Simulation summary

Task: estimate the DFT-HSE06 result for Al3O3N (#46).
Answer: calculated energy band gap 4.73 eV